| crystal | space group | functional | result |
|---|---|---|---|
| LiCo2Ge | Fm-3m | r2SCAN | orbital-resolved DOS at EF for Co 3d (eV⁻¹ per Co atom) 0.52; orbital-resolved DOS at EF for Ge 4s (eV⁻¹ per Ge atom) 0.018; orbital-resolved DOS at EF for Ge 4p (eV⁻¹ per Ge atom) 0.16 |
| BiEuLi | Pnma, orthorhombic | r²SCAN+rVV10 | orbital-resolved DOS at EF for Eu 5d (eV⁻¹ per Eu atom) 0.12; orbital-resolved DOS at EF for Eu 4f (eV⁻¹ per Eu atom) 0.14; orbital-resolved DOS at EF for Bi 6s (eV⁻¹ per Bi atom) 0.001; orbital-resolved DOS at EF for Bi 6p (eV⁻¹ per Bi atom) 0.032 |
| AuNiTe2 | R-3m, rhombohedral | r²SCAN+rVV10 | orbital-resolved DOS at EF for Ni 3d (eV⁻¹ per Ni atom) 0.20; orbital-resolved DOS at EF for Au 5d (eV⁻¹ per Au atom) 0.033; orbital-resolved DOS at EF for Te 5s (eV⁻¹ per Te atom) 0.013; orbital-resolved DOS at EF for Te 5p (eV⁻¹ per Te atom) 0.34 |
| FeNi3 | Cmmm | r2SCAN | orbital-resolved DOS at EF for Fe 3d (eV⁻¹ per Fe atom) 0.54; orbital-resolved DOS at EF for Ni 3d (eV⁻¹ per Ni atom) 0.74 |
| PaOBrCl | R3m | r²SCAN+rVV10 | orbital-resolved DOS at EF for Pa 6d (eV⁻¹ per Pa atom) 0.013; orbital-resolved DOS at EF for Pa 5f (eV⁻¹ per Pa atom) 0.24; orbital-resolved DOS at EF for O 2p (eV⁻¹ per O atom) 0.003; orbital-resolved DOS at EF for Br 4p (eV⁻¹ per Br atom) 0.003; orbital-resolved DOS at EF for Cl 3p (eV⁻¹ per Cl atom) 0.003 |
| Hf2Ni2Rh4C | I4/mmm | r2SCAN | orbital-resolved DOS at EF for Hf 5d (eV⁻¹ per Hf atom) 0.004; orbital-resolved DOS at EF for Ni 3d (eV⁻¹ per Ni atom) 0.010; orbital-resolved DOS at EF for Rh 4d (eV⁻¹ per Rh atom) 0.030; orbital-resolved DOS at EF for C 2p (eV⁻¹ per C atom) 0.016 |
| Pd2Cu5Al | Pbam | r2SCAN | orbital-resolved DOS at EF for Pd 4d (eV⁻¹ per Pd atom) 0.17; orbital-resolved DOS at EF for Cu 3d (eV⁻¹ per Cu atom) 0.077; orbital-resolved DOS at EF for Al 3p (eV⁻¹ per Al atom) 0.37 |
| Pd5Zn | C2/m, monoclinic | r2SCAN | orbital-resolved DOS at EF for Pd 4d (eV⁻¹ per Pd atom) 1.34; orbital-resolved DOS at EF for Zn 3d (eV⁻¹ per Zn atom) 0.008 |
| AgAuMg6 | P-6m2, hexagonal | r2SCAN | orbital-resolved DOS at EF for Ag 4d (eV⁻¹ per Ag atom) 0.023; orbital-resolved DOS at EF for Au 5d (eV⁻¹ per Au atom) 0.037 |
| GaSnSr2Te5 | Cmc2_1, orthorhombic | r²SCAN+rVV10 | orbital-resolved DOS at EF for Sr 4d (eV⁻¹ per Sr atom) 0.10; orbital-resolved DOS at EF for Ga 4s (eV⁻¹ per Ga atom) 0.078; orbital-resolved DOS at EF for Ga 4p (eV⁻¹ per Ga atom) 0.084; orbital-resolved DOS at EF for Sn 5s (eV⁻¹ per Sn atom) 0.63; orbital-resolved DOS at EF for Sn 5p (eV⁻¹ per Sn atom) 0.15; orbital-resolved DOS at EF for Te 5s (eV⁻¹ per Te atom) 0.009 |
| AlC2Ta3 MAX phase | - | r2SCAN | orbital-resolved DOS at EF for Ta 5d (eV⁻¹ per Ta atom) 0.12; orbital-resolved DOS at EF for Al 3p (eV⁻¹ per Al atom) 0.020; orbital-resolved DOS at EF for C 2p (eV⁻¹ per C atom) 0.016 |
| Ag2SSnTe3Zn | Cm, monoclinic | r²SCAN+rVV10 | orbital-resolved DOS at EF for S 3p (eV⁻¹ per S atom) 0.003 |
| InMg5 | Cmmm, orthorhombic | r2SCAN | orbital-resolved DOS at EF for In 5s (eV⁻¹ per In atom) 0.056; orbital-resolved DOS at EF for In 5p (eV⁻¹ per In atom) 0.55 |
| Ce5CmN6 | C2/m, monoclinic | r2SCAN | orbital-resolved DOS at EF for Ce 5d (eV⁻¹ per Ce atom) 0.30; orbital-resolved DOS at EF for Ce 4f (eV⁻¹ per Ce atom) 1.70; Fermi-level density of states projected onto Cm 6d orbitals (eV⁻¹ per Cm atom) 0.30; Fermi-level density of states projected onto Cm 5f orbitals (eV⁻¹ per Cm atom) 0.10; orbital-resolved DOS at EF for N 2p (eV⁻¹ per N atom) 0.031 |
| Cd2Li4Sn | R-3m, rhombohedral | r2SCAN | orbital-resolved DOS at EF for Cd 4d (eV⁻¹ per Cd atom) 0.004; orbital-resolved DOS at EF for Sn 5s (eV⁻¹ per Sn atom) 0.010; orbital-resolved DOS at EF for Sn 5p (eV⁻¹ per Sn atom) 0.57 |
| Mn2TiV6 | C2/m, monoclinic | r2SCAN | orbital-resolved DOS at EF for Ti 3d (eV⁻¹ per Ti atom) 0.60; orbital-resolved DOS at EF for V 3d (eV⁻¹ per V atom) 0.92; orbital-resolved DOS at EF for Mn 3d (eV⁻¹ per Mn atom) 0.42 |